Simulation summary

r²SCAN predicts that tetragonal AlCr₃V₄ (P4/mmm, tetragonal) has a spin wave stiffness parameter Dsw of 10800 meV Å² and a magnetic exchange stiffness (Aex) of 18 pJ/m.
r²SCAN gives orthorhombic CrIrO₄ (Cmmm, orthorhombic) a spin wave stiffness parameter Dsw of 487 meV Å² and a magnetic exchange stiffness (Aex) of 4.6 pJ/m.
r²SCAN predicts that rhombohedral Ba₃NaO₆Pd (R3̄c, rhombohedral) has a spin wave stiffness parameter Dsw of 467 meV Å² and a magnetic exchange stiffness (Aex) of 1.1 pJ/m.
r²SCAN predicts that trigonal Cl₉LiMn₂Tl₃ (P3̄m1, trigonal) has a spin wave stiffness parameter Dsw of 150 meV Å² and a magnetic exchange stiffness (Aex) of 1.5 pJ/m.